formula & theory & remark & activation energy for Ta vacancy migration along [001] [eV] & activation energy for Ta vacancy migration along [12̄0] [eV] & Ta self-interstitial migration energy along [001] [eV] & Ta self-interstitial migration energy along [12̄0] [eV] \\
\hline
Ta self-diffusion along the Σ5 (210)[001] symmetric tilt grain boundary in bcc Ta & PBEsol & the same calculation in r2SCAN missed its lab check & 1.50 & 0.83 & 1.48 & 1.53 \\